## Sn$_{2}$Li$_{5}$ [R$\bar{3}$m]
r²SCAN results
magnetization M: 0.00 Bohr magnetons per atom

## CsPF6 [P63/mmc]
r²SCAN results
enthalpy of formation: -3.04 eV atom⁻¹
measured: CsPF6 (Fm-3m): formation enthalpy = -2379 kJ/mol (298 K)